| crystal | case | method | remark | result |
|---|---|---|---|---|
| reaction SiCH₃* → CH₃* + Si* on Ni-terminated δ-Ni₂Si(100) (axes b < a < c) precovered with 2.9 PF₃ per nm² | surface cell area 1.05 nm² | harmonic transition-state theory on RPBE//rev-vdW-DF2 | - | log10 of the forward rate constant in s⁻¹ (200 °C) 0.2; log10 of the forward rate constant in s⁻¹ (300 °C) 2.5; log10 of the forward rate constant in s⁻¹ (400 °C) 4.1; log10 of the backward rate constant in s⁻¹ (300 °C, per site at unit coverages) 7.7 |
| gaseous Sb(vinyl) | name: vinylantimony | binary-encounter-Bethe (BEB) theory on G0W0 levels//ωB97X-D3(BJ) | this method missed its lab check | peak total electron-impact ionization cross section 10.5 Å² |